Calculated properties

CdGeN2 (Pna21), (010) surface, 13.7 Å film by HSE06 → avg. NN distance r_NN 1.925 Å, geometric slab thickness excluding atomic radii 12.61 Å, smallest interatomic separation 1.756 Å
Sc₂GaAl₂N₅ (#44), neutral gallium interstitial (Gaᵢ), supercell size: 50 atoms, reference: pure elements by LDA (remark: doubtful: it includes the strain energy of another functional's geometry) → defect formation enthalpy ΔH_f 5.65 eV
YSc2O4 (Cmcm), neutral O interstitial, 42-atom cell by r2SCAN+D3(BJ)-ATM → density of electronic states g(E) within roughly 0.4 eV on either side of the Fermi level 0.133 states/eV per atom
Y₂PtAl (#123), neutral yttrium antisite on the aluminum site (Y_Al), 32 atoms/cell by PBEsol → density of electronic states g(E) within roughly 0.4 eV on either side of the Fermi level 0.627 states/eV per atom